Simulation summary

crystal & system & method & remark & result \\
\hline
amorphous In-Ga oxide (In:Ga = 3:1) & O atom (neighbours Ga at 1.88 Å (which has 4 O), In at 2.09 Å (5 O), In at 2.15 Å (5 O); 2.45 Å from the defect) at an O vacancy holding one H (charge +1; as H on metal; the missing O was bonded to 3 In and 1 Ga; nearest metals Ga at 1.8 Å, In at 2.2 Å, In at 2.3 Å, In at 2.8 Å and Ga at 3.4 Å) & LAK on r2SCAN geometries & such values missed their lab check; a learned potential made the glass & oxygen-17 quadrupolar coupling C_Q 5.35 MHz; asymmetry η$_{Q}$ of the quadrupole coupling tensor 0.44 \\
a-In–Ga–Zn–O with cation ratio In:Ga:Zn = 1:3:6 & O atom (bonded to 4 Zn; 3.15 Å from the defect) at interstitial H (charge +1; as a hydroxyl; nearest metals Zn at 2.3 Å, Zn at 2.4 Å, Zn at 2.5 Å, Zn at 2.6 Å and In at 2.8 Å) & LAK on r2SCAN geometries & such values missed their lab check; a learned potential made the glass; includes a lasting rearrangement of the glass & oxygen-17 quadrupolar coupling C_Q -1.80 MHz \\
a-In–Ga–Zn–O with cation ratio In:Ga:Zn = 1:1:2 & O atom (bonded to 3 In; 3.56 Å from the defect) at interstitial H (charge -1; as a hydroxyl; nearest metals Zn at 2.5 Å, Zn at 2.6 Å, Zn at 2.6 Å, Zn at 2.6 Å and In at 2.7 Å) & r²SCAN & such values missed their lab check; a learned potential made the glass; it may ionize in a larger cell; metals trap two of the electrons, and in HSE06 such forms are almost never as stable as charge +1; includes a lasting rearrangement of the glass & oxygen-17 quadrupolar coupling C_Q 4.69 MHz; asymmetry η$_{Q}$ of the quadrupole coupling tensor 0.35 \\
indium gallium oxide (amorphous, 1 In per 1 Ga) & O atom (bonded to 2 In and 1 Ga; 3.72 Å from the defect) at an O vacancy holding one H (charge -1; as H on metal; the missing O was bonded to 3 In and 1 Ga; nearest metals In at 1.6 Å, Ga at 1.7 Å, In at 2.4 Å, In at 2.4 Å and Ga at 3.6 Å) & HSE06 on r2SCAN geometries & such values missed their lab check; a learned potential made the glass; metals trap two of the electrons, and in HSE06 such forms are almost never as stable as charge +1 & oxygen-17 quadrupolar coupling C_Q 4.78 MHz \\
a-In–Ga–Zn–O with cation ratio In:Ga:Zn = 1:2:1 & O atom (bonded to 2 Ga and 1 Zn at 1.85 to 1.97 Å), defect-free, quenched sample 6 & r2SCAN with semicore states & such values missed their lab check; a learned potential made the glass & oxygen-17 quadrupolar coupling C_Q 5.52 MHz \\
indium gallium oxide (amorphous, 1 In per 5 Ga) & O atom (bonded to 3 Ga at 1.87 to 1.93 Å), defect-free, quenched sample 8 & r2SCAN with semicore states & such values missed their lab check; a learned potential made the glass & oxygen-17 quadrupolar coupling C_Q 7.30 MHz \\
amorphous In-Ga-Zn oxide (In:Ga:Zn = 2:1:1) & O atom (bonded to 2 In and 1 Ga; 2.39 Å from the defect) at an O vacancy (charge +2; the missing O was bonded to 2 Ga and 1 Zn; nearest metals Ga at 1.8 Å, Zn at 1.9 Å, Ga at 2.7 Å, Ga at 2.7 Å and Ga at 3.4 Å) & HSE06 on r2SCAN geometries & such values missed their lab check; a learned potential made the glass & oxygen-17 quadrupolar coupling C_Q 5.21 MHz \\
gallium zinc oxide (amorphous, 5 Ga per 1 Zn) & O atom (bonded to 4 Ga; 2.93 Å from the defect) at an O vacancy (charge 0; the missing O was bonded to 3 Ga; nearest metals Ga at 1.2 Å, Ga at 1.7 Å, Ga at 2.6 Å, Ga at 3.1 Å and Ga at 3.1 Å) & r²SCAN & such values missed their lab check; a learned potential made the glass; includes a lasting rearrangement of the glass & oxygen-17 quadrupolar coupling C_Q 2.48 MHz; asymmetry η$_{Q}$ of the quadrupole coupling tensor 0.86 \\
amorphous In-Zn oxide (In:Zn = 1:1) & O atom (bonded to 3 In and 1 Zn; to 2 In and 1 Zn without the defect; 3.73 Å from the defect) at an O vacancy holding one H (charge +1; as H on metal; the missing O was bonded to 1 In and 3 Zn; nearest metals Zn at 2.0 Å, In at 2.2 Å, Zn at 2.3 Å, In at 3.0 Å and Zn at 3.1 Å) & HSE06 on r2SCAN geometries & such values missed their lab check; a learned potential made the glass; includes a lasting rearrangement of the glass & oxygen-17 quadrupolar coupling C_Q 3.25 MHz \\
amorphous In-Ga-Zn oxide (In:Ga:Zn = 2:3:1) & O atom (bonded to 2 Ga and 1 Zn; 2.88 Å from the defect) at interstitial H (charge -1; as H on metal; nearest metals In at 1.8 Å, Zn at 1.9 Å, Ga at 2.3 Å, In at 2.6 Å and In at 3.5 Å) & r²SCAN & such values missed their lab check; a learned potential made the glass; usually not the lowest form at this charge; includes a lasting rearrangement of the glass & oxygen-17 quadrupolar coupling C_Q 5.54 MHz; asymmetry η$_{Q}$ of the quadrupole coupling tensor 0.76 \\
gallium zinc oxide (amorphous, 1 Ga per 5 Zn) & O atom (bonded to 1 Ga and 2 Zn; 3.00 Å from the defect) at an O vacancy holding one H (charge -1; as H on metal; the missing O was bonded to 1 Ga and 3 Zn; nearest metals Zn at 1.6 Å, Zn at 2.2 Å, Zn at 2.2 Å, Ga at 2.3 Å and Zn at 3.3 Å) & HSE06 on r2SCAN geometries & such values missed their lab check; a learned potential made the glass; it may ionize in a larger cell; metals trap two of the electrons, and in HSE06 such forms are almost never as stable as charge +1 & oxygen-17 quadrupolar coupling C_Q 5.07 MHz \\
gallium zinc oxide (amorphous, 1 Ga per 1 Zn) & O atom (bonded to 2 Ga and 1 Zn at 1.85 to 1.89 Å), defect-free, quenched sample 3 & LAK on r2SCAN geometries & such values missed their lab check; a learned potential made the glass & oxygen-17 quadrupolar coupling C_Q 5.41 MHz \\
indium zinc oxide (amorphous, 2 In per 1 Zn) & O atom (bonded to 3 In at 2.09 to 2.17 Å), defect-free, quenched sample 3 & r2SCAN with semicore states & such values missed their lab check; a learned potential made the glass & oxygen-17 quadrupolar coupling C_Q -4.41 MHz \\
indium gallium oxide (amorphous, 2 In per 1 Ga) & O atom (bonded to 2 In and 1 Ga; to 3 In and 1 Ga without the defect; 1.81 Å from the defect) at interstitial H (charge -1; as a hydroxyl; nearest metals In at 2.4 Å, In at 2.5 Å, In at 2.5 Å, In at 2.9 Å and Ga at 3.2 Å) & LAK on r2SCAN geometries & such values missed their lab check; a learned potential made the glass; it may ionize in a larger cell; metals trap two of the electrons, and in HSE06 such forms are almost never as stable as charge +1; includes a lasting rearrangement of the glass & oxygen-17 quadrupolar coupling C_Q 3.91 MHz \\
gallium zinc oxide (amorphous, 1 Ga per 2 Zn) & O atom (bonded to 2 Ga and 2 Zn; to 1 Ga and 2 Zn without the defect; 2.94 Å from the defect) at interstitial H (charge -1; as a hydroxyl; nearest metals Ga at 2.4 Å, Ga at 2.5 Å, Zn at 2.8 Å, Ga at 2.8 Å and Zn at 3.3 Å) & LAK on r2SCAN geometries & such values missed their lab check; a learned potential made the glass; it may ionize in a larger cell; metals trap two of the electrons, and in HSE06 such forms are almost never as stable as charge +1; includes a lasting rearrangement of the glass; the sign means little, as η is near 1 & oxygen-17 quadrupolar coupling C_Q -3.29 MHz \\
a-In–Ga–Zn–O with cation ratio In:Ga:Zn = 2:1:2 & O atom (bonded to 2 In and 1 Ga; 2.77 Å from the defect) at interstitial H (charge +1; as a hydroxyl; nearest metals In at 2.6 Å, Zn at 2.7 Å, In at 2.7 Å, Ga at 2.7 Å and In at 3.0 Å) & r²SCAN & such values missed their lab check; a learned potential made the glass & oxygen-17 quadrupolar coupling C_Q 4.94 MHz; asymmetry η$_{Q}$ of the quadrupole coupling tensor 0.31 \\